Computed values

r2SCAN+D3(BJ)-ATM run on Sr2Zr3O8 (C2/m) finished: static dielectric constant κ = 15.6
GGA-PBEsol run on scandium orthotantalate (Cmmm), ε_[010] = -1%, uniaxial finished: static dielectric constant κ = 84.3